Computed values

| formula | symmetry | system | experiment | method | remark | result |
|---|---|---|---|---|---|---|
| Bi1 K1 Na2 | Fm-3m, No. 225 | - | - | HSE06 hybrid DFT | - | computed band gap 0.5 eV |
| Pd2 Sb1 Tm1 | Fm-3m, No. 225 | compare: mixture | - | PBEsol against the same mixture | - | energy in PBEsol above the mixture of its competing phases 76 meV per atom |
| Ca7 Cl2 Se6 | P4/mmm, No. 123 | - | - | DD-r2SCANH with spin-orbit coupling | - | computed band gap 3.8 eV |
| Ac4 N2 S3 | C2/m, No. 12 | - | - | r2SCAN meta-GGA | - | energy of formation -2.1 eV/atom |
| Be1 O4 Y2 | Pnma, No. 62 | - | - | r2SCAN meta-GGA | - | computed band gap 4.3 eV |
| Ca1 O3 Po1 | P6<sub>3</sub>, No. 173 | - | - | HSE06 hybrid DFT | - | computed least direct gap 5.47 eV |
| Fe1 Hf1 Na2 S4 | I-4, No. 82 | - | - | r2SCAN meta-GGA | - | net moment 0.0 μB/atom |
| K2 Lu4 Nb2 O13 Rb2 | C2/c, No. 15 | - | - | r2SCAN meta-GGA | - | density 6.41 g/cm³; cohesive energy 6.10 eV/atom |
| Bi1 Gd1 O3 | P3m1, No. 156 | - | - | r2SCAN meta-GGA | - | net moment 0.0 μB/atom |
| K1 S2 V1 | Pna2<sub>1</sub>, No. 33 | - | - | r2SCAN meta-GGA | - | volume 26 Å³/atom |
| Ti6OsAs2 | P-62m | - | - | r2SCAN meta-GGA | - | density 7.15 g/cm³; cohesive energy 5.38 eV/atom; states at Fermi level 0.771 per eV per atom |
| Mn3ZnC | Pm-3m | double counting: fixed, kelvin: 600 | - | PBEsol+DMFT at 600 K with a fixed double counting | - | magnetic ions' share of the states at the poorer edge of the gap by DMFT, taken as 0 if there is no gap or a wide band sets it 0.0 % |
| B2 IrAl | Pm-3m, No. 221 | - | - | DFT (PBE) | - | bulk modulus 230 GPa |
| Ni1 O1 Zr3 | Cmcm, No. 63 | - | - | r2SCAN meta-GGA | - | energy of formation -1.4 eV/atom |
| Ca1 Fe1 H1 P1 | P4/nmm, No. 129 | - | - | r2SCAN meta-GGA | - | energy of formation -0.8 eV/atom |
| Gd1 Mg4 Pt3 | Immm, No. 71 | - | - | r2SCAN meta-GGA | the magnetic order is undecided | net moment 0.0 μB/atom |
| Ba1 Lu2 O4 | Cmcm, No. 63 | - | - | r2SCAN meta-GGA | - | energy of formation -3.5 eV/atom |
| Ni1 Te2 | R-3m, No. 166 | - | Ni1 Te2 (melonite, P-3m1): density = 7.73 g/cm³ (calculated from X-ray cell) | r2SCAN meta-GGA | - | density 6.70 g/cm³; energy above competing phases 28 meV/atom; cohesive energy 3.26 eV/atom; states at Fermi level 0.60 per eV per atom |
| Al4 Ce1 Ir1 | Cmcm, No. 63 | - | - | r2SCAN meta-GGA | - | density 6.46 g/cm³; energy above competing phases 76 meV/atom; cohesive energy 4.96 eV/atom; states at Fermi level 0.49 per eV per atom |
| Cs3LiPb4 | Cmcm | - | - | DFT (PBE) | - | density 5.20 g/cm³; energy above competing phases 21 meV/atom; cohesive energy 2.19 eV/atom |
| Ag1 Cs2 Se4 Ta1 | C2, No. 5 | - | - | DD-r2SCANH with spin-orbit coupling | - | computed band gap 3.7 eV |
| As2 Co1 Ti1 | P-3m1, No. 164 | - | - | r2SCAN meta-GGA | - | largest atomic moment 0.77 μB; magnetisation 0.23 T; size of the spin polarisation at Fermi level 61 %; lead of parallel spins over the best other order 16.8 meV per magnetic atom |
| Cu2GaS2Br | I-4m2 | - | - | r2SCAN+rVV10 | - | net moment 0.0 μB/atom |
| Li1 N3 Ti2 | Cmcm, No. 63 | - | - | DFT (PBE) | - | energy of formation -1.4 eV/atom |